Calculated properties

r2SCAN + T-matrix and Boltzmann transport gives La at the C position (La_{C}) in 4H-silicon carbide (4H, C(h) site, q = +3, La off-center, no phonon–carrier scattering, defect density 1e20 cm⁻³, orientational average) (remark: this method missed its lab check on dopants that give free carriers; the defect's scattering is probably a little low) a lattice thermal conductivity κL at room temperature including only the force-constant perturbation of the defect of 154 W m-1 K-1.

HSE06 (partly with r2SCAN force constants) + T-matrix and Boltzmann transport predicts that Cl in an interstitial position (Cl_{i}) in c-boron arsenide (defect charge +1, concentration 1e20 cm⁻³, carrier-phonon scattering not included) (remark: the same calculation in r2SCAN missed its lab check on dopants that give free carriers; from a small supercell, whose images affect the defect strongly; rough, as an atom is too loosely held to be harmonic) has a κ_lat at room temperature with boundary scattering (L = 20 nm) of 18.3 W m-1 K-1, a κ_lat at room temperature with boundary scattering (L = 100 nm) of 46.6 W m-1 K-1 and a κ_lat at room temperature with boundary scattering (L = 1000 nm) of 90.2 W m-1 K-1.

r2SCAN + T-matrix and Boltzmann transport predicts that Sr at the Si position (Sr_{Si}) in beta-silicon nitride (q = -2, Sr relaxed off-site to a vacancy–interstitial-like geometry, no electron–phonon scattering, isotropic average) (remark: this method missed its lab check on dopants that give free carriers; the defect's scattering is probably a little low; this method makes the pure crystal's conductivity far too high) has a 300 K lattice thermal conductivity at a defect density of 1E17 cm-3 of 204 W m-1 K-1, a κ_lat(300 K) at a defect concentration of 1×10¹⁸ cm⁻³ of 194 W m-1 K-1, a lattice thermal conductivity κl (300 K, 1e19 defects/cm³) of 147 W m-1 K-1 and a κL at room temperature with 1 × 10²⁰ defects/cm³ of 62.6 W m-1 K-1.

HSE06 (partly with r2SCAN force constants) + T-matrix and Boltzmann transport predicts that Pd at the Al position (Pd_{Al}) in w-aluminum nitride (defect charge -3, concentration 1e20 cm⁻³, carrier-phonon scattering not included) (remark: the same calculation in r2SCAN missed its lab check on dopants that give free carriers; the defect's scattering is probably a little low; from a small supercell, whose images affect the defect strongly; rough, as an atom is too loosely held to be harmonic) has a lattice thermal conductivity perpendicular to the c axis at room temperature of 96.7 W m-1 K-1 and a lattice contribution to the thermal conductivity in the c direction at room temperature of 103 W m-1 K-1.

PBEsol (partly with r2SCAN force constants) + T-matrix and Boltzmann transport gives Na on In's site in bixbyite In2O3 (space group Ia-3) (C2-symmetric In site, charge -2, no free-carrier scattering) (remark: the same calculation in r2SCAN missed its lab check on dopants that give free carriers; the defect's scattering is probably a little low; the change in the bonds probably reaches beyond the atoms calculated) a 300 K lattice thermal conductivity at a defect density of 1E17 cm-3 of 12.8 W m-1 K-1, a κ_lat(300 K) at a defect concentration of 1×10¹⁸ cm⁻³ of 12.8 W m-1 K-1, a lattice thermal conductivity κl (300 K, 1e19 defects/cm³) of 12.7 W m-1 K-1, a κL at room temperature with 1 × 10²⁰ defects/cm³ of 11.6 W m-1 K-1 and a κL at room temperature with 1 × 10²¹ defects/cm³ of 7.89 W m-1 K-1.

r2SCAN + T-matrix and Boltzmann transport predicts that Sr at the Zn position (Sr_{Zn}) in rhombohedral indium gallium zinc oxide (space group R3m, #160) (ordered supercell, charge state 0, 1E+20 defects/cc, isotropic average) (remark: this method missed its lab check; the real, disordered material conducts heat much less well) has a κ_lat at room temperature with boundary scattering (L = 20 nm) of 4.87 W m-1 K-1, a κ_lat at room temperature with boundary scattering (L = 100 nm) of 7.51 W m-1 K-1 and a κ_lat at room temperature with boundary scattering (L = 1000 nm) of 11.0 W m-1 K-1.

r2SCAN + T-matrix and Boltzmann transport predicts that Si on Zn's site in zinc-blende ZnSe (space group F-43m) (charge +2, no free-carrier scattering, 1e20 defects/cm³) (remark: this method missed its lab check on dopants that give free carriers) has a phonon thermal conductivity at room temperature with the defect's mass mismatch but unchanged force constants of 17.0 W m-1 K-1.

HSE06 (partly with r2SCAN force constants) + T-matrix and Boltzmann transport predicts that Y at the In position (Y_{In}) in wurtzite indium(III) nitride (space group P63mc, #186) (neutral defects, 1 × 10²⁰ cm⁻³, directionally averaged) (remark: the same calculation in r2SCAN missed its lab check) has a phonon thermal conductivity at room temperature with the defect's mass mismatch but unchanged force constants of 113 W m-1 K-1 and a lattice thermal conductivity κL at room temperature including only the force-constant perturbation of the defect of 107 W m-1 K-1.

PBEsol (partly with r2SCAN force constants) + T-matrix and Boltzmann transport gives Li at the Ga position (Li_{Ga}) in wurtzite gallium(III) nitride (charge q = 0, 2S = 2, n_def = 1×10²⁰ cm⁻³, direction-averaged) (remark: the same calculation in r2SCAN missed its lab check; leaves out scattering by the defect's spin or reorientation; the change in the bonds probably reaches beyond the atoms calculated; from a small supercell, whose images affect the defect strongly; sensitive to a small gap between the defect's levels) a phonon thermal conductivity at room temperature with the defect's mass mismatch but unchanged force constants of 155 W m-1 K-1 and a lattice thermal conductivity κL at room temperature including only the force-constant perturbation of the defect of 81.0 W m-1 K-1.

HSE06 (partly with r2SCAN force constants) + T-matrix and Boltzmann transport gives Cl at the O position (Cl_{O}) in α-gallia (q = +1, defect density 1×10²⁰ cm⁻³, without phonon-carrier scattering, orientational average) (remark: the same calculation in r2SCAN missed its lab check on dopants that give free carriers; the defect's scattering is probably a little low) a κ_lat at room temperature with boundary scattering (L = 20 nm) of 5.25 W m-1 K-1, a κ_lat at room temperature with boundary scattering (L = 100 nm) of 7.82 W m-1 K-1 and a κ_lat at room temperature with boundary scattering (L = 1000 nm) of 11.3 W m-1 K-1.

PBEsol (partly with r2SCAN force constants) + T-matrix and Boltzmann transport predicts that interstitial Cu in AlSb (space group F-43m) (charge +1, no free-carrier scattering, 1e20 defects/cm³) (remark: the same calculation in r2SCAN missed its lab check on dopants that give free carriers; the defect's scattering is probably a little low; rough, as an atom is too loosely held to be harmonic) has a κ_lat at room temperature with boundary scattering (L = 20 nm) of 3.82 W m-1 K-1, a κ_lat at room temperature with boundary scattering (L = 100 nm) of 7.71 W m-1 K-1 and a κ_lat at room temperature with boundary scattering (L = 1000 nm) of 14.7 W m-1 K-1.

HSE06 (partly with r2SCAN force constants) + T-matrix and Boltzmann transport predicts that Pt at the Al position (Pt_{Al}) in alpha-aluminium oxide (off-site Pt, q = -3, direction-averaged, carrier scattering not included) (remark: the same calculation in r2SCAN missed its lab check on dopants that give free carriers; the defect's scattering is probably a little low; may not be converged in the phonon mesh) has a 300 K lattice thermal conductivity at a defect density of 1E17 cm-3 of 37.3 W m-1 K-1, a κ_lat(300 K) at a defect concentration of 1×10¹⁸ cm⁻³ of 36.7 W m-1 K-1, a lattice thermal conductivity κl (300 K, 1e19 defects/cm³) of 32.6 W m-1 K-1 and a κL at room temperature with 1 × 10²⁰ defects/cm³ of 19.3 W m-1 K-1.

HSE06 (partly with r2SCAN force constants) + T-matrix and Boltzmann transport predicts that W at the Ga position (W_{Ga}) in zinc-blende gallium(III) arsenide (space group F-43m, #216) (charge state q = 0, spin S = 1/2, defect density 1×10²⁰ cm⁻³) (remark: the same calculation in r2SCAN missed its lab check; leaves out scattering by the defect's spin or reorientation; from a small supercell, whose images affect the defect strongly; the force constants are rough) has a phonon thermal conductivity at room temperature with the defect's mass mismatch but unchanged force constants of 28.5 W m-1 K-1 and a lattice thermal conductivity κL at room temperature including only the force-constant perturbation of the defect of 33.0 W m-1 K-1.